formula; space group; case; method; remark; result
Ta2N; P-31m; interstitial C, most stable site, C takes a site of N and pushes that atom out, C next to 6 Ta, host N displaced off the lattice sites, C taken from diamond; r2SCAN meta-GGA; "not checked against measurements; the lowest interstitial has a host atom off its site, which may take a high barrier to reach; in the undisturbed crystal it would dissolve less, bind to vacancies more strongly and perhaps move faster"; solution energy (without zero-point energy) -0.35 eV
Ti2N; P4_2/mnm, No. 136; Ti-site Ir, rich limits set by the pure elements or spontaneous vacancies, ignoring other compounds; RPBE on r2SCAN geometries; not checked against measurements; "solution energy (Ti-rich, Ir from bulk Ir) 2.21 eV; solution energy (N-rich, Ir from bulk Ir) 0.44 eV"
Re; P6_3/mmc, No. 194; N interstitial defect, most stable site, N next to 6 Re, N taken from N2 gas; RPBE on rescaled r2SCAN geometries; the same calculation in r2SCAN missed its lab check on heats of solution; "solution energy (without zero-point energy) 0.69 eV; solution energy (with zero-point energy from r2SCAN) 0.73 eV"
Mo3Al; Pm-3n, No. 223; Mo-site Cd, rich limits set by the pure elements or spontaneous vacancies, ignoring other compounds; PBEsol on r2SCAN geometries; not checked against measurements; "solution energy (Mo-rich, Cd from bulk Cd) 2.58 eV; solution energy (Al-rich, Cd from bulk Cd) 2.26 eV"
IrO2; P4_2/mnm, No. 136; bound N–vacancy pair, with the vacancy on the Ir site,, N next to 1 O, host O displaced off the lattice sites, including the vacancy's formation, N taken from NH3 with release of H2, removed Ir referred to the pure element; PBEsol on rescaled r2SCAN geometries; not checked against measurements; "solution energy (without zero-point energy) 5.27 eV; solution energy (with zero-point energy from r2SCAN) 4.92 eV"
ZrC; Fm-3m, No. 225; Zr-site Mo, rich limits set by the pure elements or spontaneous vacancies, ignoring other compounds; optB86b-vdW on r2SCAN geometries; not checked against measurements; "solution energy (Zr-rich, Mo from bulk Mo) 1.16 eV; solution energy (C-rich, Mo from bulk Mo) -0.02 eV"
extra Tl atom in amorphous fluorosilicate glass (SiOF) with 7% F; -; charge 0, mean over cells' lowest sites; r2SCAN meta-GGA; "not checked against measurements; the glass is a bond-switching model"; "solution energy (against bulk Tl) 1.83 eV; solution energy (against a free Tl atom) -0.25 eV"
Ti2CN; I4_1/amd, No. 141; Ti-site Zr, an ordered alloy; RPBE on r2SCAN geometries; not checked against measurements; solution energy (against bulk Zr and bulk Ti) 0.47 eV
ZrB2; P6/mmm, No. 191; Zr-site Zn, rich limits set by the pure elements or spontaneous vacancies, ignoring other compounds; optB86b-vdW on r2SCAN geometries; "not checked against measurements; may not be converged with the cell's size"; "solution energy (Zr-rich, Zn from bulk Zn) 4.64 eV; solution energy (B-rich, Zn from bulk Zn) 1.48 eV"
single Ir interstitial in bond-switching amorphous SiO2 of ordinary density; -; charge 0, mean over cells' lowest sites; r2SCAN meta-GGA; "not checked against measurements; the glass is a bond-switching model"; "solution energy (against bulk Ir) 4.68 eV; solution energy (against a free Ir atom) -2.43 eV"
interstitially incorporated Ag in amorphous Si3N4; -; charge +1, Fermi level at mid-gap, mean over cells' lowest sites; PBEsol on r2SCAN geometries; "not checked against measurements; a learned potential made the glass; the guest binds to a flaw of the glass in some cells"; "solution energy (against bulk Ag) 1.47 eV; solution energy (against a free Ag atom) -1.62 eV"
Ti2AlC; P63/mmc; Ca on Al's site; optB86b-vdW on r2SCAN geometries; not checked against measurements; solution energy (against bulk Ca and bulk Al) 2.15 eV
Ta2AlC; P63/mmc; Si on C's site; optB86b-vdW on r2SCAN geometries; not checked against measurements; solution energy (against bulk Si and diamond) 3.96 eV
TaN; P-62m; W on Ta's site, the lowest of the inequivalent sites, rich limits set by the pure elements or spontaneous vacancies, ignoring other compounds; PBEsol on r2SCAN geometries; "not checked against measurements; may not be converged with the cell's size"; "solution energy (Ta-rich, W from bulk W) 1.84 eV; solution energy (N-rich, W from bulk W) -0.85 eV"
NbB2; P6/mmm, No. 191; Os interstitial defect; PBEsol on r2SCAN geometries; "not checked against measurements; it pushes an atom of B off its site"; solution energy (against bulk Os) 7.76 eV
TiB2; P6/mmm, No. 191; Ti-site Re; RPBE on r2SCAN geometries; "not checked against measurements; may not be converged with the cell's size"; solution energy (against bulk Re and bulk Ti) 3.04 eV
Ru2Al3; I4/mmm, No. 139; Al-site Sc, the lowest of the inequivalent sites, rich limits set by the pure elements or spontaneous vacancies, ignoring other compounds; r2SCAN meta-GGA; not checked against measurements; "solution energy (Ru-rich, Sc from bulk Sc) -1.18 eV; solution energy (Al-rich, Sc from bulk Sc) 0.10 eV"
CoSi; P2_13, No. 198; bound S–vacancy pair, with the vacancy on the Co site,, S next to 3 Co and 5 Si, including the vacancy's formation, S taken from S2 gas, removed Co referred to the pure element; RPBE on rescaled r2SCAN geometries; not checked against measurements; "solution energy (without zero-point energy) 4.29 eV; solution energy (with zero-point energy from r2SCAN) 4.32 eV"
one extra Ni atom in amorphous SiC:H containing 42% H; -; charge -1, Fermi level at mid-gap, mean over cells' lowest sites; PBEsol on r2SCAN geometries; "not checked against measurements; the glass is a bond-switching model"; "solution energy (against bulk Ni) 1.44 eV; solution energy (against a free Ni atom) -4.02 eV"
interstitially incorporated Y in amorphous TaC; -; relaxed from the largest voids, mean over sites; PBEsol on r2SCAN geometries; "not checked against measurements; a learned potential made the glass; an estimate, as the glass settled further at some sites; the glass settled further at some sites"; solution energy (against bulk Y) -1.55 eV
an extra Ni atom in silicon-rich hydrogenated amorphous silicon nitride (SiN:H) with 13% H; -; charge +1, Fermi level at mid-gap, mean over cells' lowest sites; r2SCAN meta-GGA; "not checked against measurements; the glass is a bond-switching model; the glass settled further in some cells"; "solution energy (against bulk Ni) 1.66 eV; solution energy (against a free Ni atom) -2.93 eV"
TiAlN2; I4_1/amd, No. 141; vanadium interstitial defect, an ordered alloy; optB86b-vdW on r2SCAN geometries; "not checked against measurements; a lower, disordered structure isn't counted; it pushes an atom of Al off its site"; solution energy (against bulk V) 7.96 eV
CuAl2; I4/mcm; Bi on Cu's site, rich limits set by the pure elements or spontaneous vacancies, ignoring other compounds; r2SCAN meta-GGA; not checked against measurements; "solution energy (Cu-rich, Bi from bulk Bi) 3.70 eV; solution energy (Al-rich, Bi from bulk Bi) 3.21 eV"
excess Bi atom dissolved in porous OSG (SiCOH) at two methyl groups per three Si; -; charge +1, Fermi level at mid-gap, mean over cells' lowest sites; r2SCAN+rVV10 on r2SCAN geometries; "not checked against measurements; the glass is a bond-switching model"; "solution energy (against bulk Bi) 2.88 eV; solution energy (against a free Bi atom) 0.33 eV"
NiAl; Pm-3m, No. 221; Al-site Bi; r2SCAN meta-GGA; not checked against measurements; solution energy (against bulk Bi and bulk Al) 3.78 eV
GeO2 (amorphous); -; one HF molecule, at one cell's lowest site, centred 2.54 Å from the nearest atom of the undisturbed glass, closest contact H to O 1.59 Å; r2SCAN on r2SCAN+rVV10 geometries; "not checked against measurements; a learned potential made the glass"; solution energy (from the free gas, negative if bound) -0.47 eV
TaSi2; P6_222, No. 180; Si-site Ca; r2SCAN meta-GGA; not checked against measurements; solution energy (against bulk Ca and bulk Si) 3.58 eV
an extra Co atom in amorphous GeS2; -; charge +3, Fermi level at mid-gap, mean over cells' lowest sites; PBEsol on r2SCAN geometries; "not checked against measurements; a learned potential made the glass; the guest binds to a flaw of the glass in some cells; charge or spin leaves the guest in some cells; an electronic state is unsure; this method may prefer other sites"; "solution energy (against bulk Co) 3.45 eV; solution energy (against a free Co atom) -2.37 eV"
an extra Sn atom in amorphous NbN; -; relaxed from the largest voids, mean over sites; RPBE on r2SCAN geometries; "not checked against measurements; a learned potential made the glass; an estimate, as the glass settled further at some sites; the glass settled further at some sites"; solution energy (against bulk Sn) 2.16 eV
NiSi2; Fm-3m, No. 225; Ni-site K; PBEsol on r2SCAN geometries; not checked against measurements; solution energy (against bulk K and bulk Ni) 8.09 eV
V2N; P-31m, No. 162; vanadium-site Os; RPBE on r2SCAN geometries; not checked against measurements; solution energy (against bulk Os and bulk V) 2.38 eV
MoP; P-6m2, No. 187; P-site In; PBEsol on r2SCAN geometries; not checked against measurements; solution energy (against bulk In and bulk P) 3.61 eV